Calculated properties

When a Cl atom (in Cl3Si; bonded to Si; one of 3 alike) of the adsorbed product of the step Si-H* + SiCl4 → Si-SiCl3* + HCl on Si0.5Ge0.5(100)-(2×1), with one H on each dimer atom (coverage 0.82 per nm²) is calculated with r²SCAN ΔSCF on r²SCAN+rVV10 geometries (remark: its lab check passed, but had no case like this; one random arrangement of the alloy; the product may have lower forms), the Cl 2p3/2 core-level binding energy (CLBE, from the surface's pre-adsorption vacuum level, aligned to one measured peak) is 204.41 eV.

We ran PBEsol ΔSCF on r²SCAN+rVV10 geometries on a Cl atom (bonded to B; accepting an H bond from N; one of 2 alike) of intact adsorbed BCl3 on AlN(10-10) with coadsorbed NH2 and H, one on each first-layer Al and N atom, respectively (θ = 1.08 nm⁻²) (remark: its lab check passed, but had no case like this) and found that its Cl 2p3/2 core-level binding energy (CLBE, from the surface's pre-adsorption vacuum level, aligned to one measured peak) is 203.38 eV.

When a Cl atom (bonded to Ti, and to 2 Hf of the surface) of intact adsorbed TiCl4 on am-HfO2 with a surface F concentration of 6.7 at./nm² (θ = 0.84 nm⁻²) is calculated with HSE06 ΔSCF on r²SCAN+rVV10 geometries (remark: its lab check passed, but had no case like this; one small patch, and a learned potential made the glass; the surface is metastable, as it has a lower form; a bond of the surface opens), the Cl 2p3/2 core-level binding energy (CLBE, from the surface's pre-adsorption vacuum level, aligned to one measured peak) is 204.72 eV.

When a Cl atom (bonded to Hf; one of 4 alike) of intact adsorbed HfCl4 on H-terminated Ge(100)-(2×1) (one H per dimer atom) (θ = 0.78 nm⁻²) is calculated with PBEsol ΔSCF on r²SCAN+rVV10 geometries (remark: its lab check passed, but had no case like this), the Cl 2p3/2 core-level binding energy (CLBE, from the surface's pre-adsorption vacuum level, aligned to one measured peak) is 204.25 eV.